First-principles data

[PBE0] MgO (magnesium oxide), Co replacing Mg (Co_Mg), on 1 of 27 sublattice sites: theoretical occupied-unoccupied gap = 4.391 eV, M_tot per cell = 3 μ_B, largest local magnetic moment (spin contribution) = 2.686 μ_B
[GGA-PBEsol] GaNiV4 (Cmmm), (100) facet, t_film = 3.9 Å: surface energy per unit area = 2.45 J/m^2
[GAM] Hf7NbRh2Zn2 (I4/mmm), far pair: D(E) averaged from about 0.4 eV below to about 0.4 eV above EF = 0.662 states/eV per atom
[EAM (force field)] Ni4PdFe (C2/m): Hill-averaged shear modulus GH = 59.06 GPa, VRH Young's modulus = 156.8 GPa, isotropic Poisson ratio (VRH) = 0.328, longitudinal sound speed in the polycrystalline material = 4.968 km/s, transverse wave speed cT in a polycrystalline solid = 2.516 km/s, Debye characteristic temperature from elastic data = 369.1 K
[GGA-PBEsol] Fe3Mn2Ge3 (R-3m) (remark: doubtful): formation energy referenced to the Im-3m phases of Mn5Ge3 and Fe5Ge3 = -46.83 meV/atom, Hill-averaged shear modulus GH = 118.2 GPa, VRH Young's modulus = 302.0 GPa, largest normal-mode wavenumber at the simulation cell's Brillouin-zone center = 327.4 cm-1, isotropic Poisson ratio (VRH) = 0.278, longitudinal sound speed in the polycrystalline material = 6.505 km/s
[GGA-PBEsol] Ca4S3 (R-3m), (10-11) facet, t_film = 3.4 Å: work function = 2.88 eV
[mTASK] Al3Ga3NP3As2 (Pm): orientationally averaged effective hole mass (harmonic average) = 0.297 m_e
[HSE] AlY (Cmcm), (001) facet, t_film = 8.8 Å: theoretical E_gap = 0.00 eV